Computed values

formula  space group  case  functional  remark  result
lead zirconate titanate 50/50  R3m, No. 160  iron on the titanium site, in the growth environment that most promotes this defect  r2SCAN with HSE06 band edges  further charges may be stable  charge-state +1 formation energy (EF at the VB maximum) -0.07 eV
Zr-P-Pt-Ni glass (18 at.% P, 13 at.% Pt and 12 at.% Ni, balance Zr)  -  -  r2SCAN meta-GGA  a learned potential made the glass; the density missed its lab check  mean coordination by solid-angle shells 11.620; mean bond length by solid-angle shells 2.974 Å
Pt2Ag4Au3  P-1, No. 2  -  r2SCAN meta-GGA  -  EFG tensor eigenvalue Vzz for Pt -2.92 ×10²¹ V/m²; (Vxx − Vyy)/Vzz at the Pt site 0.63
SrNH  Pnma  H vacancy  r2SCAN with HSE06 band edges  -  (3+/2+) defect level above the top of the valence band 1.01 eV; (3+/2+) defect level below the bottom of the conduction band 2.16 eV; (2+/0) defect level above the top of the valence band 1.11 eV; (2+/0) defect level below the bottom of the conduction band 2.06 eV; (0/-) defect level above the top of the valence band 1.17 eV; (0/-) defect level below the bottom of the conduction band 2.00 eV
fischesserite (Ag3AuSe2)  -  manganese on the silver site, in the growth environment that most promotes this defect  r2SCAN with HSE06 band edges  further charges may be stable  charge-state +1 formation energy (EF at the VB maximum) -0.05 eV
Co2Ir  P6/mmm  -  r2SCAN meta-GGA  -  abs(CQ) for Ir 144 MHz; highest Ir NQR frequency 72.1 MHz
Sc3RhAg  Cmcm  -  r2SCAN meta-GGA  -  number of interstitial electrons per formula unit 0.18
rubidium bromate  R3m, No. 160  holes in the valence band  HSE06 + spin-orbit coupling  -  peak τ-scaled power factor σS²/τ at 300 K 5.8 ×10¹⁰ W/(m K² s); peak τ-scaled power factor σS²/τ at 600 K 15 ×10¹⁰ W/(m K² s); peak τ-scaled power factor σS²/τ at 900 K 23 ×10¹⁰ W/(m K² s)
Cd2ZnSe3  Imm2  -  r2SCAN+rVV10 and r2SCAN  -  polaronic hole mass 0.58 mₑ
MoCrRhIr  Pmmm  -  r2SCAN + spin-orbit coupling  -  orbital magnetic moment of molybdenum with spins along the b axis -0.006 μB; orbital magnetic moment of iridium with spins along the b axis 0.028 μB; m_orb(Mo) for M ∥ c -0.016 μB; m_orb(Cr) for M ∥ c 0.002 μB
Hg3ZrSe2Br6  P-3m1  -  r2SCAN+rVV10  -  EFG tensor eigenvalue Vzz for Hg -52.3 ×10²¹ V/m²; (Vxx − Vyy)/Vzz at the Hg site 0.15; abs(CQ) for Hg 490 MHz; highest Hg NQR frequency 246 MHz
Cu2HgSiSe3S  Cm  S vacancy  DD-RSH-CAM  -  (2+/0) defect level above the top of the valence band 0.39 eV; (2+/0) defect level below the bottom of the conduction band 1.06 eV; (0/-) defect level above the top of the valence band 1.32 eV; (0/-) defect level below the bottom of the conduction band 0.12 eV